Calculated properties

| formula | symmetry | case | theory | result |
|---|---|---|---|---|
| Zn6S5Se | P31m | - | Stillinger-Weber (force field) | volume 20.5 Å³/atom |
| KCl3 | P-1 | Te substituting for Cl (4-fold site), 1 in 24 | DFT-r2SCAN | lattice constant a 5.477 Å; lattice constant b 6.164 Å; lattice constant c 7.926 Å; mean distance from the doped site to its 2 nearest neighbours 2.588 Å; change in volume per atom 0.147 % |
| Ba2ZnSi3 | Fmmm | neutral vacancy on the Si sublattice (V_Si) (site 1 of 2), relative to the pure elements, supercell of 24 atoms | DFT-PBEsol | formation energy 2.20 eV |
| KNa2VO4 | I-42m | (100) facet, film 11.5 angstroms in thickness | r2SCAN+rVV10 | surface energy 0.66 J/m2 |
| TaOI2 | C2/m | sheet, 1 layer | HISS | theoretical smallest direct gap 2.449 eV |
| ordered InP0.5Sb0.5 | I-42d | - | DFT (LDA) | formation energy -0.14 eV/atom |
| Y2ZrRh3 | P-3m1 | (10-10) facet, film 12.2 angstroms in thickness | DFT-r2SCAN | work function 2.89 eV |
| IrNi2Zn4 | I4/mmm | substitutional Mn on the Ir site (Mn_Ir), 1 out of 4 | BEEF-vdW | density of states within about 0.4 eV of the Fermi level 0.454 states/eV per atom; spin polarisation near the Fermi level -18.97 %; net spin moment of the cell 3.094 μB; largest spin moment on one atom 2.969 μB |